Formula; Symmetry; System; Theory; Remark; Result; measured
monoclinic HfZrO4 (hafnium zirconate); P21/m; -; PBE; -; "theoretical width of the largest electronic gap close to E_F 4.320 eV; theoretical HOMO-LUMO gap 4.320 eV"; -
orthorhombic GeSc2SeTe3(010) slab; Imm2; 5.8 Å thick film; r²SCAN; -; valence band maximum below the vacuum level 4.78 eV; -
cubic RbCdBr3 (rubidium cadmium tribromide); Pm-3m; -; PBEsol; -; volume 32.5 Å³/atom; -
delta′-niobium mononitride; P63/mmc; neutral N vacancy (V_N), 36-atom supercell; r²SCAN; -; "mean radial shift ⟨Δr⟩ of the defect's first neighbours (negative if inward) 0.009 Å; maximum atomic displacement in the host lattice 0.035 Å"; -
Pb2TeSe; -; nanosheet; r²SCAN; doubtful: it includes the strain energy of another functional's geometry; ΔE_mix vs. isostructural 2D PbSe and 2D PbTe 25.12 meV atom⁻¹; -
orthorhombic TiZrPbSnO6; Pmm2; -; SevenNet-l3i5 (machine-learned potential); -; highest phonon frequency at q = 0 for the cell used in the calculation 772.4 cm^-1; -
trigonal LuYO3(11-20) slab; P3m1; 7.2 Å thick film; PBEsol; -; "mean nearest-neighbour (NN) spacing 2.122 Å; film thickness t from the outermost nuclear positions 5.689 Å; shortest nearest-neighbor distance 2.046 Å"; -
rhombohedral AlGaO3(0001) slab; R-3; 4.5 Å thick film; PBE; -; CBM depth below vacuum 3.14 eV; -
trigonal In4Se3S; P3m1; neutral antisite S on the Se sublattice (S_Se) (site 1 of 3), 32 atoms per supercell, pure elements as reference; MACE-MPA-0+D3(BJ) (machine-learned potential); -; defect formation enthalpy ΔH_f -0.22 eV; -
In4P3As; Amm2; neutral In vacancy (next to 1 As and 3 P), 32-atom cell, from the pure elements; MACE-MPA-0 (machine-learned potential); -; defect formation enthalpy ΔH_f 2.57 eV; -
β-trisilicon tetranitride(0001) slab; -; 7.3 Å thick film; r²SCAN; -; CBM depth below vacuum 3.55 eV; Si3N4 (amorphous): electron affinity = 2.1 eV
Sn3S2Se3Te; -; nanosheet; PBE+D3(BJ); -; CBM depth below vacuum 5.30 eV; -
orthorhombic MoNbSe4; Pmmn; nanosheet, 4 ML; r²SCAN; -; mean density of states in a window of roughly ±0.2 eV centred on E_F 0.540 states/eV per atom; -
tellurium-I(10-11) slab; -; 14.8 Å thick film; PBE; doubtful: it includes the strain energy of another functional's geometry; surface energy 0.31 J/m²; -
hexagonal Hg2Na(10-10) slab; P6/mmm; 9.0 Å thick film; PBE; -; "mean nearest-neighbour (NN) spacing 3.171 Å; film thickness t from the outermost nuclear positions 7.889 Å; shortest nearest-neighbor distance 3.064 Å"; -
SrZn2As2; P-3m1; (11-20) surface, 6.4 Å film; PBE; -; CBM depth below vacuum 3.35 eV; -